DFT results

formula	symmetry	case	functional	remark	result	measured
chalcopyrite AgAlS$_{2}$	-	Al-site Na (Na$_{Al}$), dopant: Na, 6.25%	WC	-	calculated largest energy gap near the Fermi level 1.929 eV; calculated gap between the highest occupied and lowest unoccupied levels 0.000 eV	undoped AgAlS2 (chalcopyrite, I-42d): band gap = 3.13 eV
Zr$_{3}$Pt$_{3}$ZnAl$_{2}$	Amm2	(010) facet, slab thickness = 12.2 Å	HSE06	-	electron work function 3.97 eV	-
Y$_{4}$AgSeS$_{2}$	P2/m	neutral Se on the S site (Se$_{S}$) (site 1 of 2), simulation box of 32 atoms	r2SCAN	-	average outward displacement of the defect's nearest neighbors 0.070 Å; maximum host-atom displacement 0.080 Å	-
TaFeB	P$\bar{6}$2m	(10$\bar{1}$0) facet, slab thickness = 20.5 Å	HSE06	doubtful: the cells may be in different spin or electronic states, so their differences needn't come from the stated change	electron work function 3.98 eV	-
In$_{2}$Al$_{2}$NP$_{3}$	P3m1	(11$\bar{2}$0) facet, slab thickness = 7.7 Å	HSE12s	-	calculated band-gap energy 1.91 eV	-
HfAg$_{3}$S$_{4}$	P$\bar{4}$3m	-	HISS	-	N(E) within ~0.4 eV of E$_{F}$ 0.591 states/eV per atom	-
Hf$_{4}$ZrS$_{9}$Te	P3m1	neutral S vacancy (V$_{S}$) (site 8 of 9), 45-atom supercell, elemental reference states	rVV10	-	energy of formation 3.63 eV	-
ScBi$_{4}$SbTe$_{9}$	Cm	freestanding sheet, number of layers: 1	SevenNet-l3i5+D3(BJ) (machine-learned potential)	-	formation energy -0.29 eV per atom	-
ZrTi$_{3}$Se$_{8}$	-	freestanding sheet	LDA	-	calculated gap between the highest occupied and lowest unoccupied levels 0.110 eV	-
YNi$_{2}$CuGa$_{4}$	R$\bar{3}$m	(11$\bar{2}$0) facet, slab thickness = 4.1 Å	r2SCAN+rVV10	-	N(E) within ~0.2 eV of E$_{F}$ 0.583 states/eV per atom	-
TiMo3Se2Te6	P3m1	neutral Se vacancy (next to 3 Ti), 36-atom cell, from the pure elements	PET-OMAD-S (machine-learned potential)	doubtful: it includes the strain energy of another functional's geometry	energy of formation 1.28 eV	-
MnTiVSe$_{4}$	P1	Ti-site Zr (Zr$_{Ti}$), 1-in-4 replacement	r2SCAN	-	substitution energy -0.63 eV	-
NiAl$_{5}$	P4/mmm	(110) facet, slab thickness = 5.9 Å	PBEsol	-	calculated band-gap energy 0.00 eV	-
N2SI2	P21/c	sheet, 1 layer	r2SCAN+D3(BJ)	-	⟨d$_{NN}$⟩ 1.753 Å; distance between the outermost atomic planes 0.026 Å; cell length a 12.68 Å; b 12.68 Å	-
Mn$_{2}$NiO$_{8}$	P$\bar{3}$	freestanding sheet, number of layers: 1	r2SCAN+rVV10	-	magnetization M 0.18 μB per atom	-
Y2ZrRh3	P-3m1	(10-10) surface, 12.2 Å film	HSE06	doubtful: it includes the strain energy of another functional's geometry	E$_{surf}$ 1.32 J/m2	-